First-principles data

CrSiTe3, Cr_{Si} (q = 0) in a sheet, 30-site supercell by HSEsol (remark: doubtful) => ionization energy 5.61 eV
Co2InNa3O6 (C2/m, no. 12) by DFT-PBEsol => mean distance from Co to its 6 nearest neighbours 1.962 Å, mean distance from In to its 6 nearest neighbours 2.153 Å
InGaPAs (P3m1), neutral Ga vacancy, 36-atom cell by DFT-PBE (remark: doubtful) => net spin moment of the cell 0.237 μB, largest spin moment on one atom 0.029 μB
A15 PbNb3 (Pm-3n, no. 223), Pb_{Nb} (q = 0), 32-site supercell, μ_Pb at the Pb-rich limit by MACE-MPA-0 (machine-learned potential) => formation energy 1.77 eV
In2Ba3O5F2 (I4/mmm, no. 139), Pb_{In}, substituted fraction x = 1/4 by B3LYP (remark: doubtful) => net spin moment of the cell 0.500 μB, largest spin moment on one atom 0.075 μB
Cr2MoSi6 (C222, no. 21), Cr_{Mo} (q = 0), 36-atom supercell, referenced to the pure elements by DFT-PBE => formation energy 0.24 eV
(010)-oriented ordered TaW0.5Mo0.5Si4 surface (Cmm2, no. 35), 4.0 Å thick by DFT-PBEsol => work function 4.46 eV
ZnMg2O3 (P-3m1, no. 164), N_{O} (next to 3 Mg and 3 Zn), +3% equibiaxial strain in (0001) ∥ cubic {111}, replacing 1 in every 12 by SevenNet-0 (machine-learned potential) => substitution energy 4.42 eV